Computed values

Task: estimate the r2SCAN+rVV10 result for fluorite CaF2(110) with a cubic Ho2O3(110) overlayer.
Answer: interface separation energy 2.04 J/m², smallest cross-interface atomic separation 2.22 Å and interfacial dipole 0.551 eV

Task: estimate the r2SCAN+rVV10 result for zircon-type YVO4(100) with a β-Zr2N2S(0001) overlayer.
Answer: interface separation energy 1.02 J/m², smallest cross-interface atomic separation 2.15 Å and interfacial dipole 0.201 eV

Q: What does r2SCAN+rVV10 give for orthorhombic SrCaSi(001) with a HfO2(010) [Pbca] overlayer?
A: The interface separation energy is 1.34 J/m², the smallest cross-interface atomic separation is 2.25 Å and the interfacial dipole is 1.44 eV.

Q: What does r2SCAN+rVV10 give for rhombohedral Ga2O3(01-12) with an orthorhombic HfSi2(010) overlayer (remark: this method failed a lab check: work of separation)?
A: The interface separation energy is 2.51 J/m².

Q: What does r2SCAN+rVV10 give for hexagonal GaN(10-10) with a rhombohedral Ba2BiSbO6(10-11) overlayer?
A: The interface separation energy is 1.52 J/m², the smallest cross-interface atomic separation is 1.89 Å and the interfacial dipole is -2.08 eV.

Task: estimate the r2SCAN+rVV10 result for hexagonal MoSe2(0001) with a zinc-blende AlSb(111)B overlayer.
Answer: interface separation energy 0.256 J/m², smallest cross-interface atomic separation 3.69 Å and interfacial dipole 0.140 eV

Q: What does r2SCAN+rVV10 give for cubic CdSe(110) with a rhombohedral KErS2(10-14) overlayer?
A: The interface separation energy is 0.525 J/m², the smallest cross-interface atomic separation is 2.59 Å and the interfacial dipole is -1.17 eV.

Task: estimate the r2SCAN+rVV10 result for cubic HfB12(110) with a fcc Pt(111) overlayer.
Answer: interface separation energy 4.81 J/m², smallest cross-interface atomic separation 2.06 Å and contact potential across the interface 1.39 eV